Simulation summary

According to DFT-HSE06, cubic Rh6Al2B(111) (Fm-3m, #225) (t_film = 18.0 Å) has a calculated bandgap energy of 0.00 eV. At the N12 level, tetragonal Ti2IrSi2(100) (P4/mbm, #127) (t_film = 12.2 Å) shows a calculated bandgap energy of 0.00 eV. According to HISS, trigonal InAl2PSb2 (P3m1, #156) has a calculated bandgap energy of 0.62 eV. According to AM05, Y3LuW4N12 (C2) has a calculated bandgap energy of 2.25 eV. According to r²SCAN+SOC, cubic BaMg3(110) (Fm-3m, #225) (t_film = 22.0 Å) has a calculated bandgap energy of 0.00 eV. According to DD-RSH-CAM, triclinic Pb3Te2Br2 (P-1, #2) has a calculated bandgap energy of 1.62 eV. At the PBEsol+D3 level, monoclinic Cs2PbSn2Te4(010) (C2/m, #12) (t_film = 8.8 Å) shows a calculated bandgap energy of 0.99 eV. At the HISS level, the (100) surface of EuHBr (P4/nmm) (8.1 Å film) shows a calculated bandgap energy of 3.19 eV.